DFT results

Crystal, Space group, Theory, Bulk modulus K [GPa]
Y3Sc2Ru2, "C2/m, #12", r2SCAN meta-GGA, 62